First-principles data

Formula, Symmetry, Case, Method, Specific surface energy [J/m^2]
Mg2TiO4, P4122, (210) surface, GGA-PBEsol, 1.38